Compound, Symmetry, Case, Method, Remark, Result
N2O adsorbed on OH-terminated amorphous SiO2 (4.1 OH nm⁻²), -, "undissociated, 0.69 molecules/nm²", r2SCAN+rVV10, "one small patch, and a learned potential made the glass; the surface is metastable, as it has a lower form", "substrate deformation energy E_def,sub 0.01 eV; deformation energy of the adsorbate 0.00 eV; adsorbate-surface interaction energy relative to the deformed fragments -0.40 eV; nonlocal correlation contribution to the adsorption energy (dispersion) -0.15 eV; change in zero-point energy upon adsorption 0.02 eV; maximum adsorbate vibrational wavenumber (harmonic approximation) 2371 1/cm"
non-crystalline Al2O3, -, "reaction Al-O + NH3 → Al-NH2 + H-O of one molecule with one Al-O bond, single 1.88 Å bond picked for low TS energy, attacked Al 5-fold coordinated by O, leaving O 3-fold coordinated by Al with its other bonds at 94° and 131° to this one", PBE0-D3(BJ) on r2SCAN+rVV10 geometries, a learned potential made the glass; the attacked bond doesn't fully break, calculated transition-state band gap at Γ 6.24 eV; calculated HOMO–LUMO gap of the product cell at Γ 6.20 eV
a-InGaZnO (In:Ga:Zn = 1:2:1), -, "Ga atom (bonded to 4 O at 1.79 to 1.90 Å) (the lower in coupling of 2 such), quenched sample no. 1, free of defects", LAK on r2SCAN geometries, "such values missed their lab check; a learned potential made the glass; the sign means little, as η is near 1", ⁷¹Ga NMR quadrupolar coupling parameter C_Q 17.7 MHz
Al(CH3)F2 adsorbed on Al-terminated Al3Ti(110), -, -, r2SCAN+rVV10//rev-vdW-DF2, the same calculation in rev-vdW-DF2 missed its lab check, "adsorption energy E_ads (negative = bound) -2.11 eV; formation energy referenced to solid Al and gas-phase CH4, HF and H2 -4.13 eV"
initially bare β-Si3N4(10-10) surface after substitution of 3 Cl for each of 0.8 N atoms per nm², -, "reaction N(surface) + 3/2 Cl2(g) → 3 Cl(surface) + 1/2 N2(g), lateral cell area of 1.32 nm²", rev-vdW-DF2//r2SCAN+rVV10, "not checked against measurements; a rebuilt layer, which a real surface needn't reach", average reaction energy from zero to this coverage -8.92 eV
"Ca–Zr pair (neutral atoms, isolated)", -, "pair energy minus the sum of the isolated-atom energies, lowest state found", scalar-relativistic Hartree-Fock, not checked against measurements, interatomic potential at 0.6 Å 837.1 eV; interatomic potential at 0.7 Å 518.4 eV; interatomic potential at 0.8 Å 327.9 eV; interatomic potential at 0.9 Å 209.4 eV; interatomic potential at 1 Å 137.7 eV; interatomic potential at 1.1 Å 92.86 eV
amorphous HfO2 surface bearing 6.7 OH groups per nm², -, "tetrakis(dimethylamido)hafnium adsorbed on a full inhibitor layer of hexamethyldisilazane (bound by SiMe3(NHSiMe3) + H* → SiC3H9* + SiC3H11N; 2.5 per nm²), less one molecule per cell,, lateral cell area: 1.19 nm²", HSE06-D3(BJ)//r2SCAN+rVV10, not checked against measurements; one patch of a glass that a learned potential made, "adsorption energy of the intact molecule, negative when bound -1.22 eV"
gas-phase DEA reaction NbO(NH2) + e⁻ → Nb(NH2)⁻ + O, -, -, PBE0-D3(BJ)//ωB97X-D3(BJ), not checked against measurements, "E_th (thermochemical, 0 K) 6.65 eV"
bare Ru(0001) surface, -, "HfCl4 adsorbed on a full inhibitor layer of butanethiol (bound by BuSH → C4H9S* + ½ H2; 5.7 per nm²), lateral cell area: 1.57 nm²", optB88-vdW//r2SCAN+rVV10, not checked against measurements, "adsorption energy of the intact molecule, negative when bound -0.48 eV"
cubic yttrium oxide, -, "point defect Sb_Y, charge 0, on the Y site with 6 O at 2.28 Å, atom: Sb with 6 O at 2.14 to 2.52 Å, part of the defect", HSE06 ΔSCF on r2SCAN geometries, "such values missed their lab check, which had only other elements", Sb 3d BE shift referenced to the antimony-on-yttrium defect with charge +2 -1.46 eV
gas-phase reaction AlH2(dmap) → AlH2(CH3N(CH2)CH3) + CH3CHO, -, dmap: 1-dimethylamino-2-propoxide, rev-vdW-DF2//PBE0-D3(BJ), the same calculation in ωB97M-V missed its lab check on main-group barriers; the saddle lies below the separated products, "one-step enthalpy of activation, 298 K 224.5 kJ/mol"
LaF3 (0001), -, "reaction La* + 3 F* + H2O(g) → La vacancy + LaF2(OH)(g) + HF(g) at a top La atom (originally bonded to 9 F), lateral cell area of 1.33 nm²", HSE06-D3(BJ)//r2SCAN+rVV10, r2SCAN+rVV10 missed its lab check on which materials etch, energy of the overall reaction per atom removed 6.55 eV
polar Pca2₁ ZrO2 with cation-site fractions of 6.25% Y and 6.25% Ta, -, "(001) film, 0% biaxial strain, Zr28Y2Ta2O64 SQS cell, homogeneous polarization switching via Pbcm with O crossing the cation planes", r2SCAN+rVV10, not checked against measurements, "switching barrier E_b 129.4 meV per formula unit; ΔE(reversed − initial), same dopant site occupancy -0.3 meV per formula unit; half the switched polarization along c 66.9 μC cm⁻²"
"Sb–Pt pair (neutral atoms, isolated)", -, "b = 0 trajectory on the lowest electronic state found, as a function of relative translational energy", scalar-relativistic PBE0, not checked against measurements, r_min at 300 eV 1.015 Å; r_min at 1000 eV 0.761 Å; r_min at 3000 eV 0.561 Å
"Si0.5Ge0.5(100)(2×1) with one H at each end of every dimer, after taking up 0.8 × 10¹⁴ HF/cm²", -, "recoil ejection of SiHF from the surface, SiHF with 2 Si-Si bonds to the surface given a translational kick straight out along the normal, its Si starting 1.47 Å under the highest atom, in a 1.22 nm² cell at 0 K", DFT-r2SCAN, not checked against measurements, unrelaxed removal energy of neutral SiHF (all atoms fixed) 4.54 eV
amorphous ternary oxide containing indium and zinc in a mole ratio of 1 to 2, -, "O atom (bonded to 3 Zn at 1.85 to 1.94 Å), quenched sample no. 2, free of defects", HSE06 on r2SCAN geometries, such values missed their lab check; a learned potential made the glass, ¹⁷O quadrupolar coupling constant C_Q 4.72 MHz
the reaction Si3H8* → SiH3SiHSiH3* + H* on Si-terminated PtSi(011) (axes b < a < c), -, -, rev-vdW-DF2, -, "Si–H distance in the transition state, breaking bond 1.73 Å; TS imaginary mode frequency with a frozen slab (absolute value) 223 1/cm; net Bader charge of the adsorbate at the transition state -0.23 e; ZPE difference between transition state and initial state -0.08 eV"
a free-standing (110) film of 8 cation layers cut from tetragonal (P42/nmc) ZrO2, -, "indexed on a 3.6 × 3.6 × 5.2 Å cell, with 2 × (O replaced by 2 F) on each face per 26 Å² cell", PBEsol on r2SCAN+rVV10 geometries, not checked against measurements, energy of the uncleaved crystal above the bulk monoclinic phase (space group P21/c) 78.7 meV per cation
the reaction CH3N(C)CH2CH2N* → CH3NCH2CH2N* + C* on Al/Ni-terminated NiAl(110), -, -, harmonic transition-state theory on optB88-vdW//rev-vdW-DF2, the same calculation in rev-vdW-DF2 missed its lab check on barriers, log10(k_f/s⁻¹) at 200 °C 1.9; log10(k_f/s⁻¹) at 300 °C 3.8; log10(k_f/s⁻¹) at 400 °C 5.1; log10 of the backward rate constant in site⁻¹ s⁻¹ at 300 °C and unit coverages 4.2
SiC (silicon carbide), "F-43m, No. 216", "arsenic on a silicon site at a coherent twin boundary (CTB) on (111), rotation twin, q = +1", DFT-r2SCAN, -, "Bader charge of As at the site nearest the fault plane 1.36 e; d_NN(As), site closest to fault plane 1.929 Å; net atomic charge of As from Bader analysis, far from the fault 1.38 e; As nearest-neighbour distance far from the fault plane 1.928 Å"
melt-quenched amorphous InGaZnO4 (quench rate 3 K/ps), -, "O atom (neighbours Ga at 1.84 Å (which has 4 O), Ga at 1.85 Å (4 O), Zn at 2.06 Å (5 O); H at 2.27 Å; 2.27 Å from the defect) at an O vacancy holding one H (charge -1; as H on metal; the missing O was bonded to 3 In; nearest metals In at 1.9 Å, In at 1.9 Å, In at 2.0 Å, Zn at 2.9 Å and Ga at 3.5 Å)", HSE06 ΔSCF on r2SCAN geometries, "not checked against measurements; a learned potential made the glass; metals trap two of the electrons, and in HSE06 such forms are almost never as stable as charge +1; includes a lasting rearrangement of the glass; without the cell's charged background, about 0.2 eV higher per unit of positive charge", O 1s core-level shift (CLS) from the mean O binding energy in the pristine film -0.09 eV
the gas-phase dissociation PCl2(SMe) → PCl2 + SMe, -, -, PBE0-D3(BJ)//ωB97X-D3(BJ), not checked against measurements, D_0 2.61 eV
bcc W(110) with a single Cl adatom per supercell, -, surface area per cell: 114 Å², DFT-r2SCAN, not checked against measurements, share of surface-reflected electrons that conserve k∥ 0.86; R_inter (fraction of electrons reflected into another band) 0.11
CoH* + H* → Co* + H2* on Co/Si-terminated CoSi(100), -, -, harmonic transition-state theory on r2SCAN+rVV10//rev-vdW-DF2, the same calculation in rev-vdW-DF2 missed its lab check on barriers; the energy of spin polarization is rev-vdW-DF2's; no saddle was found on the path; the slab's lower magnetic state isn't used, "log10 of the forward rate constant in s⁻¹ at 200 °C, per site at unit coverages 9.1; log10 of the forward rate constant in s⁻¹ at 300 °C, per site at unit coverages 10.0; log10 of the forward rate constant in s⁻¹ at 400 °C, per site at unit coverages 10.7; log10 of the backward rate constant in site⁻¹ s⁻¹ at 300 °C and unit coverages 12.1"
wurtzite aluminum nitride, -, "point defect N_i, charge +2, spin 1/2, about C1 symmetry, nucleus: N with 4 Al at 1.82 to 1.91 Å, 3.64 Å from the atom with the most spin", r2SCAN on HSE06 geometries, -, ¹⁴N nuclear quadrupole coupling constant -0.45 MHz; spin density integrated over the atom's Voronoi cell 0.030 electrons
the Σ3 (22-1)/(001)[1-10] asymmetric tilt grain boundary in bcc Nb, -, -, r2SCAN + Landauer transport, this method missed its lab check; may not be converged, AR 0.515 fΩ m²; mean electron reflectivity seen from the (22-1) grain 48.7 %; mean electron reflectivity seen from the (001) grain 50.2 %; Landauer–Büttiker conductance per unit area 0.9600 ×10¹⁵ S/m²
COH adsorbed at the Al-terminated γ-TiAl(110) surface, -, -, rev-vdW-DF2, -, net QTAIM charge on the adsorbate -1.98 e; ΔΦ (after minus before adsorption) at one adsorbate per 1.37 nm² -0.12 eV; wavenumber of the stiffest harmonic adsorbate mode 3451 1/cm
polar Pca2₁ phase of HfO2 with 18.8 cat.% Ti, -, "0 GPa, Hf26Ti6O64 quasirandom supercell, single configuration, single domain, 1-axis on the long axis, 3-axis on the polarization vector as defined from cubic fluorite", DFT-PBEsol, not checked against measurements, elastic stiffness constant C11 285 GPa; elastic stiffness constant C22 369 GPa; elastic stiffness constant C33 363 GPa; elastic stiffness constant C23 109 GPa; elastic stiffness constant C13 66 GPa; elastic stiffness constant C12 99 GPa
CH3NCH2(a) → CH3NCH(a) + H(a) on TiN(100)-N/Ti, -, -, harmonic transition-state theory on optB88-vdW//rev-vdW-DF2, the same calculation in rev-vdW-DF2 missed its lab check on barriers, log10(k_f/s⁻¹) at 200 °C 0.4; log10(k_f/s⁻¹) at 300 °C 2.4; log10(k_f/s⁻¹) at 400 °C 3.8; log10 of the backward rate constant in site⁻¹ s⁻¹ at 300 °C and unit coverages 6.8; reactive sticking coefficient at 300 °C (log10) -5.0
aqueous equilibrium [Ce(H2O)9]⁴⁺ + HPO4²⁻ ⇌ [Ce(H2PO4)(OH)(H2O)6]²⁺ + 2 H2O, -, "ligand, in any protonation state: phosphate", LC-ωPBE-D3(BJ)/SMD//B3LYP-D4 with no outer waters, the same calculation in ωB97M-V/SMD missed its lab check; the method's mean absolute error on like measurements is 8.8 log units, log K for binding at 25 °C 33.1
PtAl2 (platinum dialuminide), "Fm-3m, No. 225", substitutional Al on the Pt sublattice paired with a single Pt vacancy, RPBE + transition-state theory with r2SCAN vibrations, the same calculation in r2SCAN missed its lab check on diffusion in compounds; a lower path may exist, "log₁₀ of the defect's own diffusivity (cm²/s, not multiplied by defect concentration) at 300 °C -20.8"
[NbOF3(OH)2]²⁻ dianion in the aqueous phase, -, "octahedral coordination, spin singlet", ωB97M-V/SMD//B3LYP-D4 with no outer waters, -, intrinsic atomic orbital (IAO) charge of the Nb atom 1.88 e; average intrinsic atomic orbital (IAO) charge per F ligand -0.67 e; IAO charge q(O) of the oxo group -0.81 e; mean IAO fragment charge per hydroxido ligand -0.53 e; most positive H atomic charge (IAO) 0.384 e